Computed values

the study of a defect (r2SCAN, against HSE06's band edges, with one trapped carrier's self-interaction removed) predicts that a zinc-on-gallium substitution (ZnGa) in CdGaON in Pca21, No. 29 has a defect formation energy for a midgap Fermi level, minimized over the allowed atomic chemical potentials of 2.64 eV.
r2SCAN gives the (10-14) UZrC2 surface in R-3m, No. 166 (remark: on (10−14), O next to U, H to C) a r2SCAN final-state (FS) energy of H2O split into neighbouring adsorbates of -1.65 eV.